Simulation summary

- VPaAgS4 (space group Imma): DFT (r2SCAN) average volume per atom 21.8 Å³ per atom
- IrMgLiCl6 (space group P-31c): DFT (r2SCAN) average volume per atom 21.1 Å³ per atom
- C30H10Eu4O26 (space group P-1): r2SCAN+rVV10 average volume per atom 10.7 Å³ per atom
- diiron carbide (space group Pbcn): DFT (r2SCAN) average volume per atom 9.5 Å³ per atom
- Li4FeSiO6 (space group C2): r2SCAN+U average volume per atom 7.8 Å³ per atom
- Rh2Hf3Si3 (space group Cmcm): DFT (r2SCAN) average volume per atom 16.1 Å³ per atom
- Ba3CeVS6 (space group R-3c): r2SCAN+rVV10 average volume per atom 25.8 Å³ per atom
- CsP5 (space group Pmc21): r2SCAN+rVV10 average volume per atom 26.7 Å³ per atom